Calculated properties

Calculations on La2Mg4PtAu (space group Amm2) with r²SCAN yield an elastic constant (C44) of 26.2 GPa, an elastic constant (C55) of 30.7 GPa and an elastic constant (C66) of 49.1 GPa.
Calculations on GeVTe6 (space group C2/m) with r2SCAN+rVV10 yield an elastic constant (C44) of 28.5 GPa, an elastic constant (C55) of 8.3 GPa, an elastic constant (C66) of 12.5 GPa, an elastic constant (C15) of 1.0 GPa, an elastic constant (C25) of -0.6 GPa and an elastic constant (C35) of -4.8 GPa.